{"compound": "orthorhombic lithium thioindate(100) surface", "system": "d_slab = 10.3 Å", "method": "GW (G₀W₀@r2SCAN)", "calculated minimum vertical band gap [eV]": 3.966, "observed": "bulk LiInS2 (Pna21): band gap = 3.6 eV"}
{"compound": "ordered SnS1.6Se0.4", "space_group": "C2/m, #12", "system": "2D slab, number of layers: 1", "method": "HSE06+D3(BJ)", "calculated minimum vertical band gap [eV]": 1.796, "directionally averaged hole effective mass (harmonic mean) [mₑ]": 0.402}